With r²SCAN, we obtain for Ga3PAs2 (P3m1) an isotropic shear modulus μ (Hill approximation) of 49.86 GPa, an aggregate Young's modulus Y (VRH) of 123.6 GPa, an elastic stiffness constant C11 of 153.8 GPa, an elastic stiffness constant C12 of 46.32 GPa and an elastic stiffness constant C13 of 37.06 GPa.

With MACE-MPA-0 (machine-learned potential), we obtain for ZnMg2Pd (P4/mmm) an isotropic shear modulus μ (Hill approximation) of 29.44 GPa, an aggregate Young's modulus Y (VRH) of 76.86 GPa, a Poisson's ratio (Hill) of 0.305, a longitudinal sound velocity vl (polycrystalline) of 4.384 km s⁻¹, an aggregate shear-wave velocity VS of 2.321 km s⁻¹ and an elastic-constant Debye temperature TD of 301.9 K.

Calculations on AlZr3 (Pm-3n) (in the Nb3Al lattice) with GGA-PBEsol yield an isotropic shear modulus μ (Hill approximation) of 75.35 GPa, an aggregate Young's modulus Y (VRH) of 200.6 GPa, an elastic stiffness constant C11 of 340.0 GPa, an elastic stiffness constant C12 of 127.0 GPa, an elastic stiffness constant C44 of 59.60 GPa and a Poisson's ratio (Hill) of 0.331. Experimentally, unstrained AlZr3 (L1_2, Pm-3m) has a Young's modulus of 135 GPa.

With GGA-PBEsol, we obtain for willemite-II silicon nitride an isotropic shear modulus μ (Hill approximation) of 146.3 GPa, an aggregate Young's modulus Y (VRH) of 369.8 GPa and an energy difference ΔE with respect to the P63/m phase of 83.98 meV/atom. As measured, Si3N4 (phase not stated) has a shear modulus of 123 GPa (ceramic, hot-pressed) and a Young's modulus of 310 GPa (bulk ball).

Calculations on Eu3STe2 (P-3m1) with SevenNet-l3i5 (machine-learned potential) yield an isotropic shear modulus μ (Hill approximation) of 21.05 GPa, an aggregate Young's modulus Y (VRH) of 51.25 GPa, an elastic stiffness constant C11 of 56.74 GPa, an elastic stiffness constant C12 of 13.89 GPa, an elastic stiffness constant C13 of 20.03 GPa and an elastic stiffness constant C33 of 50.48 GPa.

Calculations on PbCdSTe (R3m) with PET-OMat-S (machine-learned potential) yield an isotropic shear modulus μ (Hill approximation) of 3.35 GPa, an aggregate Young's modulus Y (VRH) of 9.74 GPa, an elastic stiffness constant C11 of 43.68 GPa, an elastic stiffness constant C12 of 35.99 GPa, an elastic stiffness constant C13 of 29.66 GPa and an elastic stiffness constant C33 of 36.44 GPa.

With MACE-MPA-0 (machine-learned potential), we obtain for rutile (titanium dioxide) an isotropic shear modulus μ (Hill approximation) of 103.6 GPa, an aggregate Young's modulus Y (VRH) of 264.8 GPa, an elastic stiffness constant C11 of 248.0 GPa, an elastic stiffness constant C12 of 166.8 GPa, an elastic stiffness constant C13 of 139.0 GPa and an elastic stiffness constant C33 of 436.9 GPa. Experiment gives it a shear modulus of 115 GPa (rutile, isotropic average), a Young's modulus of 283 GPa (rutile, ceramic), a C11 of 267.4 GPa (rutile, single crystal), a C12 of 176 GPa (rutile, single crystal, 293 K), a C13 of 150 GPa (rutile) and a C33 of 480 GPa (rutile, 298 K).

With MACE-MPA-0 (machine-learned potential), we obtain for NaSb (P4/mmm) (on the lattice of NaPb) an isotropic shear modulus μ (Hill approximation) of 11.78 GPa, an aggregate Young's modulus Y (VRH) of 29.80 GPa, an elastic stiffness constant C11 of 44.10 GPa, an elastic stiffness constant C12 of 9.66 GPa, an elastic stiffness constant C13 of 7.98 GPa and an elastic stiffness constant C33 of 51.31 GPa.

Calculations on Al2NiRh (P4/mmm) with MACE-MPA-0 (machine-learned potential) yield an isotropic shear modulus μ (Hill approximation) of 86.67 GPa, an aggregate Young's modulus Y (VRH) of 224.4 GPa, an elastic stiffness constant C11 of 263.8 GPa, an elastic stiffness constant C12 of 142.8 GPa, an elastic stiffness constant C13 of 140.1 GPa and an elastic stiffness constant C33 of 265.1 GPa.

With PBE+D3(BJ), we obtain for 3R-indium monoselenide an isotropic shear modulus μ (Hill approximation) of 14.90 GPa, an aggregate Young's modulus Y (VRH) of 37.74 GPa and an energy difference ΔE with respect to the P-6m2 phase of -0.50 meV/atom.

With GGA-PBEsol, we obtain for ordered Hg0.5Zn0.5Se (P3m1) (remark: doubtful) an isotropic shear modulus μ (Hill approximation) of 18.55 GPa, an aggregate Young's modulus Y (VRH) of 50.08 GPa, an elastic stiffness constant C11 of 76.61 GPa, an elastic stiffness constant C12 of 44.53 GPa, an elastic stiffness constant C13 of 38.93 GPa and an elastic stiffness constant C33 of 106.6 GPa.

With GGA-PBE, we obtain for aluminum tantalate (Cmmm) an isotropic shear modulus μ (Hill approximation) of 120.1 GPa and an aggregate Young's modulus Y (VRH) of 302.8 GPa.

Calculations on Cu5Fe3 (P4mm) with EAM (force field) yield an isotropic shear modulus μ (Hill approximation) of 37.58 GPa, an aggregate Young's modulus Y (VRH) of 102.8 GPa and a Poisson's ratio (Hill) of 0.368.

Calculations on Hf2LaKO6 (P4/mmm) with r²SCAN+D3(BJ)-ATM yield an isotropic shear modulus μ (Hill approximation) of 99.50 GPa, an aggregate Young's modulus Y (VRH) of 252.2 GPa, an elastic stiffness constant C11 of 345.6 GPa, an elastic stiffness constant C12 of 73.87 GPa and an elastic stiffness constant C13 of 103.6 GPa.

With SevenNet-l3i5 (machine-learned potential), we obtain for NbSi2C3 (Imm2) an isotropic shear modulus μ (Hill approximation) of 67.90 GPa, an aggregate Young's modulus Y (VRH) of 180.9 GPa, a Poisson's ratio (Hill) of 0.332, a longitudinal sound velocity vl (polycrystalline) of 7.805 km s⁻¹, an aggregate shear-wave velocity VS of 3.915 km s⁻¹ and an elastic-constant Debye temperature TD of 578.1 K.

Calculations on InAlO3 (R32) with GGA-PBE yield an isotropic shear modulus μ (Hill approximation) of 84.44 GPa, an aggregate Young's modulus Y (VRH) of 220.2 GPa, an elastic stiffness constant C11 of 331.2 GPa, an elastic stiffness constant C12 of 157.4 GPa and an elastic stiffness constant C13 of 108.8 GPa.